Computed values

At the r2SCAN+rVV10 level, the removal of one surface atom as Mo(g) on clean Mo(100) surface after uptake of 20.2 H atoms/nm² (periodic surface cell, 0.79 nm² in area) (remark: not checked against measurements; an upper bound; r2SCAN+rVV10's magnetism here may be an artefact) shows an energy cost of removal at the easiest site found, with any ligands abstracted from the surface of 6.85 eV.

At the RPBE//r2SCAN+rVV10 level, the removal of one surface atom as H2O(g) on initially clean bixbyite Y₂O₃(111) after adsorption of 9.3 HCl/nm² (periodic surface cell, 1.94 nm² in area) (remark: not checked against measurements; a rebuilt layer, which a real surface needn't reach; an upper bound) shows an energy cost of removal at the easiest site found, with any ligands abstracted from the surface of 0.41 eV.

According to HSE06//r2SCAN+rVV10, the removal of one surface atom as SiI2(g) on Si(100)-p(2×2) + 8.5 I/nm², adsorbed on the bare buckled-dimer surface (periodic surface cell, 1.18 nm² in area) (remark: not checked against measurements; a rebuilt layer, which a real surface needn't reach; an upper bound) has an energy cost of removal at the easiest site found, with any ligands abstracted from the surface of 0.19 eV.

According to RPBE//r2SCAN+rVV10, the removal of one surface atom as Pd(g) on clean Pd(100) surface after uptake of 9.9 Cl atoms/nm² (periodic surface cell, 1.21 nm² in area) (remark: not checked against measurements; an upper bound; its electronic state is in doubt; r2SCAN+rVV10's magnetism here may be an artefact) has an energy cost of removal at the easiest site found, with any ligands abstracted from the surface of 3.03 eV.

According to r2SCAN+rVV10, the removal of one surface atom as Cu(g) on initially bare Cu(100), after adsorbing 7.9 F per nm² (1.01 nm² cell) (remark: not checked against measurements; an upper bound) has an energy cost of removal at the easiest site found, with any ligands abstracted from the surface of 4.27 eV.

According to rev-vdW-DF2//r2SCAN+rVV10, the removal of one surface atom as H2O(g) on surface formed by adsorbing 4.4 HCl per nm² on hydroxylated MgO(111) with 13.1 bridging OH groups per nm² (periodic surface cell, 0.92 nm² in area) (remark: not checked against measurements; a rebuilt layer, which a real surface needn't reach; an upper bound) has an energy cost of removal at the easiest site found, with any ligands abstracted from the surface of 0.83 eV.

At the r2SCAN+rVV10 level, the removal of one surface atom as CCl2(g) on diamond(100)-(2×1), with one H on each dimer atom, after replacing 11.9 H per nm² by Cl (periodic surface cell, 1.01 nm² in area) (remark: not checked against measurements; an upper bound) shows an energy cost of removal at the easiest site found, with any ligands abstracted from the surface of 5.73 eV.

At the rev-vdW-DF2//r2SCAN+rVV10 level, the removal of one surface atom as AlF3(g) on rearranged form of fluorinated α-Al2O3(1-102), with terminal F and bridging F, after adsorbing 1.6 HF per nm² (1.22 nm² cell) (remark: not checked against measurements; a rebuilt layer, which a real surface needn't reach; an upper bound) shows an energy cost of removal at the easiest site found, with any ligands abstracted from the surface of 2.73 eV.

According to RPBE//r2SCAN+rVV10, the removal of one surface atom as GaF3(g) on GaN(10-10), with one F on each top Ga and one H on each top N, after adsorbing 8.1 HF per nm² (0.99 nm² cell) (remark: not checked against measurements; a rebuilt layer, which a real surface needn't reach; an upper bound) has an energy cost of removal at the easiest site found, with any ligands abstracted from the surface of 1.26 eV.

At the r2SCAN+rVV10 level, the removal of one surface atom as HfF4(g) on amine-functionalized monoclinic HfO₂(001) with 3.8 NH₂/nm² and 3.8 OH/nm², both in bridging sites, after HF adsorption at 5.7 molecules/nm² (periodic surface cell, 1.05 nm² in area) (remark: not checked against measurements; a rebuilt layer, which a real surface needn't reach; an upper bound; the starting surface has a lower form) shows an energy cost of removal at the easiest site found, with any ligands abstracted from the surface of 6.47 eV.

At the rev-vdW-DF2//r2SCAN+rVV10 level, the removal of one surface atom as Ir(g) on clean Ir(100) surface after uptake of 0.9 Cl atoms/nm² (periodic surface cell, 1.18 nm² in area) (remark: not checked against measurements; an upper bound) shows an energy cost of removal at the easiest site found, with any ligands abstracted from the surface of 8.13 eV.

At the rev-vdW-DF2//r2SCAN+rVV10 level, the removal of one surface atom as RhF3(g) on initially bare Rh(100), after adsorbing 10.5 F per nm² (1.15 nm² cell) (remark: not checked against measurements; an upper bound) shows an energy cost of removal at the easiest site found, with any ligands abstracted from the surface of 4.24 eV.